First-principles data

| Crystal | Symmetry | Case | Theory | Remark | Result |
|---|---|---|---|---|---|
| rhombohedral InSe | - | Si_Se defect (site 2 of 2), sublattice concentration 1/14 | rev-vdW-DF2 | - | computed energy gap between occupied and unoccupied states 0.000 eV |
| V3Zn2N | P4132 | neutral Zn-on-V antisite, 24-atom cell | BEEF-vdW | - | computed energy gap between occupied and unoccupied states 0.000 eV |
| Sr2FeAs2O6 | C2/m | neutral O vacancy (3-fold site), 33-atom cell | HSE06 | - | computed energy gap between occupied and unoccupied states 2.415 eV; net spin magnetic moment per cell 12 μ_B; highest spin moment of any atom 3.533 μ_B |
| ordered InP0.5As0.5 | Pmn21, no. 31 | - | PBEsol+D3(BJ) | - | computed energy gap between occupied and unoccupied states 0.000 eV |
| ordered SnSe1.5Te0.5 | Pm, no. 6 | Sb_Sn defect (next to 5 Se and 1 Te), sublattice concentration 1/8 | HSE06+D3(BJ) | - | computed energy gap between occupied and unoccupied states 0.000 eV |
| In4Ga2AlAs7 | R3m | - | GGA-PBEsol | - | computed energy gap between occupied and unoccupied states 0.000 eV |
| BaPbHf2O6 | Amm2 | In substituting for Pb, 1 in 4 | HISS | - | computed energy gap between occupied and unoccupied states 2.110 eV; net spin magnetic moment per cell 1 μ_B; highest spin moment of any atom 0.240 μ_B |
| In4Al3AsSb6 | P1, no. 1 | neutral Va_Sb defect (site 2 of 6), 28-atom host supercell | GGA-PBEsol | - | computed energy gap between occupied and unoccupied states 0.000 eV |
| ordered InAs0.2Sb0.8 | Cm, no. 8 | neutral Va_Sb defect (site 1 of 2), 30-atom host supercell | GGA-PBEsol | - | computed energy gap between occupied and unoccupied states 0.000 eV |
| full-Heusler Ba2AuSb | - | neutral Va_Sb defect, 32-atom host supercell | GAM | - | computed energy gap between occupied and unoccupied states 0.000 eV |
| zinc-blende HgSe | - | Ti_Hg defect, sublattice concentration 1/16 | r2SCAN+D3(BJ) | doubtful: the moment doesn't fit the electron count, so bands are partly filled on this k-mesh | computed energy gap between occupied and unoccupied states 0.000 eV |
| Sc5Al3N8 | P2/m | neutral Sc vacancy (site 2 of 4), 32-atom cell | HSE06 | - | computed energy gap between occupied and unoccupied states 0.000 eV |
| CsVS2O8 | P-3 | neutral H interstitial, 36-atom cell | HSE06 | - | computed energy gap between occupied and unoccupied states 0.172 eV; net spin magnetic moment per cell 7 μ_B; highest spin moment of any atom 2.056 μ_B |
| Ga6As5Sb | P3m1, no. 156 | neutral O_i defect, 36-atom host supercell | vdW-DF2 | - | computed energy gap between occupied and unoccupied states 0.000 eV |
| CsMnTe2 | P-1, no. 2 | neutral Va_Te defect (8-fold site), 32-atom host supercell | r²SCAN | doubtful: the moment doesn't fit the electron count, so bands are partly filled on this k-mesh | computed energy gap between occupied and unoccupied states 0.000 eV |
| Ag3AsS4 | Pmn21 | Br substituting for S (site 1 of 3), 1 in 16 | r2SCAN+D4 | - | computed energy gap between occupied and unoccupied states 0.107 eV |
| TiPtS4 | P-3m1, no. 164 | neutral Ti_Pt defect, 36-atom host supercell | GFN1-xTB (tight binding) | - | computed energy gap between occupied and unoccupied states 0.174 eV |
| ordered Sn0.5Ge0.1Si0.4 | Cm, no. 8 | P_Si defect (next to 4 Sn), sublattice concentration 1/12 | HLE16 | - | computed energy gap between occupied and unoccupied states 0.000 eV |
| Cd3STe2 | P3m1 | Ag substituting for Cd (next to 1 S and 3 Te), 16.7% Ag | WC | - | computed energy gap between occupied and unoccupied states 0.000 eV |
| stannite Cu2ZnSnSe4 | - | Si_Se defect, sublattice concentration 1/16 | r2SCAN+rVV10 | - | computed energy gap between occupied and unoccupied states 0.000 eV |
| Ta6NbVC4 | P3m1 | W substituting for V, 1 in 4 | GGA-PBEsol | - | computed energy gap between occupied and unoccupied states 0.000 eV |
| Ru7SSi8 | P1 | close pair | HSE06 | - | computed energy gap between occupied and unoccupied states 0.000 eV |
| Pb7SnS8 | I4/mmm, no. 139 | Ag_Pb defect (site 1 of 2), sublattice concentration 1/14 | GGA-PBEsol | - | computed energy gap between occupied and unoccupied states 0.000 eV |
| KB2SbO6 | R-3 | Mo substituting for Sb, 1 in 4 | WC | - | computed energy gap between occupied and unoccupied states 0.305 eV |
| Ca4ZnSn2 | R-3m, no. 166 | - | HSEsol | - | computed energy gap between occupied and unoccupied states 0.000 eV |
| Al6As5Sb | Pm, no. 6 | neutral Va_Al defect (site 2 of 6), 24-atom host supercell | r2SCAN+D3(BJ) | - | computed energy gap between occupied and unoccupied states 0.000 eV |
| LiSrCuF6 | P312, no. 149 | O_F defect, sublattice concentration 1/18 | DD-RSH-CAM | - | computed energy gap between occupied and unoccupied states 7.455 eV; net spin magnetic moment per cell 7 μ_B; highest spin moment of any atom 1.620 μ_B |
| MgCd2Hg4Te7 | P1, no. 1 | Al_Cd defect (site 2 of 2), sublattice concentration 1/4 | LDA | - | computed energy gap between occupied and unoccupied states 0.000 eV |
| CuTa2O6 | Immm, no. 71 | - | HISS | - | computed energy gap between occupied and unoccupied states 3.992 eV; highest spin moment of any atom 0.787 μ_B |
| MgO2 | Pa-3 | Re substituting for Mg, 1 in 8 | vdW-DF | - | computed energy gap between occupied and unoccupied states 0.000 eV |
| In4Ga3As4Sb3 | R3m | Te substituting for As (next to 4 Ga), 8.33% Te | HSE06 | - | computed energy gap between occupied and unoccupied states 0.000 eV |
| ZrTi2SnS8 | P3m1 | Cl substituting for S (site 2 of 8), 1 in 24 | rVV10 | doubtful: the moment doesn't fit the electron count, so bands are partly filled on this k-mesh | computed energy gap between occupied and unoccupied states 0.000 eV |